At the LAK on r2SCAN geometries level, a Zn atom (bonded to 4 O at 1.91 to 2.02 Å) in amorphous In-Ga-Zn oxide (In:Ga:Zn = 1:1:2) (defect-free, quenched sample 5) (remark: such values missed their lab check; a learned potential made the glass) shows a quadrupole coupling C_Q of ⁶⁷Zn of 17.5 MHz.
At the LAK on r2SCAN geometries level, a Zn atom (bonded to 5 O; 3.47 Å from the defect) at interstitial H (charge -1; as a hydroxyl; nearest metals Zn at 2.5 Å, Zn at 2.6 Å, In at 2.6 Å, In at 2.8 Å and Ga at 2.9 Å) in am-InGaZnO<sub>4</sub> (remark: such values missed their lab check; a learned potential made the glass; metals trap two of the electrons, and in HSE06 such forms are almost never as stable as charge +1; includes a lasting rearrangement of the glass) shows a quadrupole coupling C_Q of ⁶⁷Zn of 18.3 MHz.
At the LAK on r2SCAN geometries level, a Zn atom (bonded to 5 O; 2.81 Å from the defect) (the higher in coupling of 2 such) at interstitial H (charge +1; as a hydroxyl; nearest metals Zn at 2.4 Å, In at 2.8 Å, Zn at 2.8 Å, Zn at 2.8 Å and In at 2.9 Å) in indium zinc oxide (amorphous, 1 In per 5 Zn) (remark: such values missed their lab check; a learned potential made the glass; includes a lasting rearrangement of the glass) shows a quadrupole coupling C_Q of ⁶⁷Zn of 11.3 MHz.
At the LAK on r2SCAN geometries level, a Zn atom (bonded to 4 O at 1.93 to 2.01 Å) (the higher in coupling of 2 such) in non-crystalline In–Ga–Zn oxide with [In]:[Ga]:[Zn] = 1:1:4 (defect-free quenched configuration #1) (remark: such values missed their lab check; a learned potential made the glass) shows a quadrupole coupling C_Q of ⁶⁷Zn of 16.7 MHz.
According to LAK on r2SCAN geometries, a Zn atom (bonded to 4 O; 3.55 Å from the defect) at an O vacancy (charge 0; the missing O was bonded to 1 In and 3 Zn; nearest metals In at 1.5 Å, Zn at 1.7 Å, Zn at 2.4 Å, Zn at 2.4 Å and In at 3.4 Å) in indium zinc oxide (amorphous, 1 In per 1 Zn) (remark: such values missed their lab check; a learned potential made the glass) has a quadrupole coupling C_Q of ⁶⁷Zn of 20.9 MHz.
According to HSE06 on r2SCAN geometries, a Zn atom (bonded to 5 O at 1.89 to 2.40 Å) in non-crystalline In–Ga–Zn oxide with [In]:[Ga]:[Zn] = 3:1:2 (defect-free quenched configuration #2) (remark: such values missed their lab check; a learned potential made the glass) has a quadrupole coupling C_Q of ⁶⁷Zn of -28.2 MHz.
According to LAK on r2SCAN geometries, a Zn atom (bonded to 3 O; to 4 O without the defect; 2.44 Å from the defect) at an O vacancy (charge +2; the missing O was bonded to 1 In and 2 Zn; nearest metals In at 2.4 Å, Zn at 2.4 Å, Zn at 2.7 Å, In at 3.6 Å and In at 3.7 Å) in indium zinc oxide (amorphous, 5 In per 1 Zn) (remark: such values missed their lab check; a learned potential made the glass) has a quadrupole coupling C_Q of ⁶⁷Zn of 51.0 MHz.
At the LAK on r2SCAN geometries level, a Zn atom (neighbours O at 1.91, 1.92, 1.98 and 2.31 Å; nearest metal Ga at 2.78 Å; 2.52 Å from the defect) at an O vacancy (charge +2; the missing O was bonded to 1 Ga and 2 Zn; nearest metals Zn at 2.5 Å, Zn at 2.5 Å, Ga at 2.9 Å, Ga at 3.1 Å and Ga at 3.4 Å) in gallium zinc oxide (amorphous, 1 Ga per 2 Zn) (remark: such values missed their lab check; a learned potential made the glass; includes a lasting rearrangement of the glass) shows a quadrupole coupling C_Q of ⁶⁷Zn of 55.2 MHz and a field-gradient asymmetry η of 0.20.
According to HSE06 on r2SCAN geometries, a Zn atom (bonded to 4 O at 1.90 to 2.04 Å) (the higher in coupling of 2 such) in amorphous In-Ga-Zn oxide (In:Ga:Zn = 5:1:6) (defect-free, quenched sample 4) (remark: such values missed their lab check; a learned potential made the glass) has a quadrupole coupling C_Q of ⁶⁷Zn of 23.5 MHz.
At the HSE06 on r2SCAN geometries level, a Zn atom (neighbours O at 2.02, 2.08, 2.19 and 2.40 Å; H at 1.58 Å; nearest metal Zn at 2.81 Å; 1.58 Å from the defect) at interstitial H (charge -1; as H on metal; nearest metals Zn at 1.6 Å, Ga at 2.2 Å, Zn at 2.7 Å, Ga at 2.9 Å and In at 3.0 Å) in non-crystalline In–Ga–Zn oxide with [In]:[Ga]:[Zn] = 1:3:2 (remark: such values missed their lab check; a learned potential made the glass; usually not the lowest form at this charge) shows a quadrupole coupling C_Q of ⁶⁷Zn of -36.2 MHz and a field-gradient asymmetry η of 0.79.
At the DFT-r2SCAN level, a Zn atom (bonded to 4 O; 3.35 Å from the defect) (the higher in coupling of 2 such) at an O vacancy (charge +2; the missing O was bonded to 1 In and 3 Zn; nearest metals Zn at 1.7 Å, In at 2.0 Å, Zn at 2.6 Å, Zn at 3.1 Å and Zn at 3.2 Å) in indium zinc oxide (amorphous, 1 In per 3 Zn) (remark: such values missed their lab check; a learned potential made the glass) shows a quadrupole coupling C_Q of ⁶⁷Zn of 16.9 MHz and a field-gradient asymmetry η of 0.59.
At the LAK on r2SCAN geometries level, a Zn atom (bonded to 4 O at 1.93 to 1.99 Å) in non-crystalline In–Ga–Zn oxide with [In]:[Ga]:[Zn] = 4:2:3 (defect-free quenched configuration #6) (remark: such values missed their lab check; a learned potential made the glass; the sign means little, as η is near 1) shows a quadrupole coupling C_Q of ⁶⁷Zn of -6.3 MHz.